Compound	Space group	Case	Method	Remark	Result
Cr2OTeCl2	Pmmn	at 1 GPa	r²SCAN+rVV10	-	density of states within about 0.4 eV of the Fermi level 0.386 states/eV per atom; spin polarisation near the Fermi level 89.00 %; largest spin moment on one atom 3.172 μB
monoclinic In8Rh4Pd2SrBa	P2/m, no. 10	-	vdW-DF	-	density of states within about 0.4 eV of the Fermi level 0.514 states/eV per atom
Cr2Pd3Pt3	Fmmm	spins alternating (010) planes	r2SCAN	-	density of states within about 0.4 eV of the Fermi level 1.192 states/eV per atom; largest spin moment on one atom 3.354 μB
rhombohedral MoTiSi6C8	R3m, no. 160	at 15 GPa	PBEsol	-	density of states within about 0.4 eV of the Fermi level 0.142 states/eV per atom
monoclinic Al4Cu2WNb	C2, no. 5	-	BEEF-vdW	-	density of states within about 0.4 eV of the Fermi level 0.603 states/eV per atom
tetragonal Au2Cr	I4/mmm, no. 139	-	LDA (VWN)	-	density of states within about 0.4 eV of the Fermi level 0.727 states/eV per atom; largest spin moment on one atom 3.270 μB
trigonal Al10WTa	P312, no. 149	-	AM05	-	density of states within about 0.4 eV of the Fermi level 0.376 states/eV per atom
trigonal TiTa2Ge3C6	P3m1, no. 156	-	PBEsol	-	density of states within about 0.4 eV of the Fermi level 0.301 states/eV per atom; shear modulus (Hill average) 78.59 GPa; Young's modulus (Hill average) 206.4 GPa; elastic constant C11 333.5 GPa; elastic constant C12 115.7 GPa; elastic constant C13 106.1 GPa
Ag12Al5Ga	P-62m	-	LDA	-	density of states within about 0.4 eV of the Fermi level 0.276 states/eV per atom
monoclinic Cd2PtPd2Se8	C2/m, no. 12	-	SG4	-	density of states within about 0.4 eV of the Fermi level 0.339 states/eV per atom
Cu12Ga3Ge	Fmm2	+0.5% biaxial strain in the (100) plane	PBEsol	-	density of states within about 0.4 eV of the Fermi level 0.301 states/eV per atom; energy relative to the unstrained cell 0.465 meV/atom; mean in-plane stress, positive in tension 1.352 GPa
cubic In4Mn4WCr3Mo4	P-43m, no. 215	-	r2SCAN	doubtful	density of states within about 0.4 eV of the Fermi level 0.586 states/eV per atom; spin polarisation near the Fermi level 12.31 %; largest spin moment on one atom 3.766 μB
BaSrCa2Zn4Si4	C2/m	-	SCAN	doubtful	density of states within about 0.4 eV of the Fermi level 0.217 states/eV per atom
orthorhombic Zr2Co2Hf3Si5	Pmm2, no. 25	on the lattice of Hf3Co2Pt2Si5	r2SCAN	-	density of states within about 0.4 eV of the Fermi level 0.512 states/eV per atom; spin polarisation near the Fermi level -4.68 %; largest spin moment on one atom 1.256 μB
TaNb2Mn3	P4/mmm	-	r2SCAN	-	density of states within about 0.4 eV of the Fermi level 0.317 states/eV per atom
TaGe2	Pnma	+1.5% uniaxial strain along [100], other dimensions held	HSE06	-	density of states within about 0.4 eV of the Fermi level 0.367 states/eV per atom
Pd3Ni13	P-6m2	at 10 GPa	HSE06	-	density of states within about 0.4 eV of the Fermi level 0.390 states/eV per atom; spin polarisation near the Fermi level -49.80 %; largest spin moment on one atom 1.091 μB
orthorhombic FeY2C	Immm, no. 71	spins alternating (001) planes	r2SCAN	-	density of states within about 0.4 eV of the Fermi level 0.698 states/eV per atom; largest spin moment on one atom 1.483 μB; energy relative to the ferromagnetic start 88.74 meV per Fe atom
monoclinic NbTaTi10	C2/m, no. 12	+2.4% biaxial strain in the (001) plane	HSE12s	-	density of states within about 0.4 eV of the Fermi level 1.127 states/eV per atom
Co4SiGe	Pmc21	-	HSEsol	doubtful: the cell isn't fully relaxed	density of states within about 0.4 eV of the Fermi level 0.190 states/eV per atom; spin polarisation near the Fermi level 6.50 %; largest spin moment on one atom 1.861 μB
NiAu2	Cmmm	Amm2 order	PBEsol	doubtful: it relaxed to a cell whose proportions differ from the given one's by over 8%	density of states within about 0.4 eV of the Fermi level 1.222 states/eV per atom; energy relative to the I4/mmm order 36.52 meV/atom
rhombohedral WTa4Te10	R3m, no. 160	-	r²SCAN+rVV10	-	density of states within about 0.4 eV of the Fermi level 0.552 states/eV per atom
C6H10Te6	C2	at 6 GPa	r²SCAN+D4	-	density of states within about 0.4 eV of the Fermi level 0.150 states/eV per atom
orthorhombic Ni7PdPtMn3	Pmmm, no. 47	at 6 GPa	LDA+SOC	-	density of states within about 0.4 eV of the Fermi level 1.183 states/eV per atom; largest spin moment on one atom 3.001 μB; largest orbital moment on one atom, in size 0.034 μB